## AuRbS<sub>2</sub> in Pmmm
DFT-PBEsol results
remark: without LO-TO splitting
maximum zone-center phonon frequency (no LO-TO splitting): 337 cm-1

## Cd<sub>2</sub>MgSeTe<sub>2</sub> in Cm
DFT (r2SCAN) results
minimum optical phonon frequency ω<sub>min</sub> at the Γ point (imaginary modes negative): 39.82 cm-1
mean κ<sub>lat</sub> (T = 300 K): 4.561 W/mK
orientation-averaged phonon thermal conductivity at 300 K for isotopically pure material: 4.648 W/mK

## F<sub>6</sub>NiW in R-3
hybrid DFT (HSE06) results
computed bandgap energy: 2.08 eV

## Ca3SbBr2Cl in P4/mmm
hybrid DFT (HSE06) results
computed bandgap energy: 2.60 eV

## AgRhS2 in R-3m
DFT (LDA) results
formation energy per atom: -0.45 eV per atom

## L12 TaCo3 in Pm-3m, +0.8% biaxial strain in the (111) plane
DFT-PBEsol results
minimum optical phonon frequency ω<sub>min</sub> at the Γ point (imaginary modes negative): 168.5 cm-1

## Ba2LaTaO6 in C2/m, at 2.5 GPa
DFT-PBEsol results
mean atomic volume: 15.6 Å3/atom

## Sc2Cu3RhSi4 in C222
hybrid DFT (HSE06) results
computed bandgap energy: 0.00 eV

## wolframite-type O<sub>4</sub>ScTa, -3% uniaxial strain parallel to [010]
vdW-DF-cx results
computed bandgap energy: 4.03 eV

## In4NP2Sb in P3m1
hybrid DFT (HSE06) results
computed bandgap energy: 0.00 eV

## As<sub>2</sub>B<sub>3</sub>In<sub>2</sub>Sb<sub>3</sub> in R3m
DFT (r2SCAN) results
mean density of states in a window of roughly ±0.2 eV centred on E<sub>F</sub>: 0.172 states/eV per atom

## Cd2SeS in P-4m2
revM06 results
formation energy referenced to the F-43m phases of CdS and CdSe: 4.867 meV per atom